Simulation summary

formula	symmetry	case	functional	remark	result
hexagonal Ru	P63/mmc	Cu_Ru-N_i pair, supercell of 96 sites, pair distance 3.32 Å, 3 shared host neighbours, N with 6 neighbouring Ru	RPBE on rescaled r²SCAN geometries	not checked against measurements	E_bind (> 0 attractive, < 0 repulsive) 0.180 eV
RuAl	Pm-3m	C-H pair (interstitial C and interstitial H), CsCl type structure, 108-site supercell, 2.37 Å apart, sharing 2 host neighbours, C beside 2 Al and 4 Ru, H beside 2 Ru and 2 Al	RPBE on rescaled r²SCAN geometries	not checked against measurements	E_bind (> 0 attractive, < 0 repulsive) -0.024 eV
cubic Mo	Im-3m	interstitial carbon atom paired with a substitutional phosphorus atom on the molybdenum site, supercell of 108 sites, pair distance 3.54 Å, 2 shared host neighbours, C with 6 neighbouring Mo	r²SCAN	not checked against measurements; the interaction reaches far, so further shells and periodic images may matter	E_bind (> 0 attractive, < 0 repulsive) 0.111 eV
cubic Cu	Fm-3m	Ta_Cu–S_Cu defect pair, 108-site supercell, r = 3.94 Å, lattice-site spacing 3.57 Å, no neighbours of the host in common	r²SCAN	this method missed its lab check on indium's pairs in Cu and Ag; the interaction reaches far, so further shells and periodic images may matter	E_bind (> 0 attractive, < 0 repulsive) -0.198 eV
cubic Co	Fm-3m	C-H interstitial pair, supercell, N_sites = 108	RPBE on rescaled r²SCAN geometries	not checked against measurements	binding energy of the lowest-energy configuration found (positive = attractive) 0.031 eV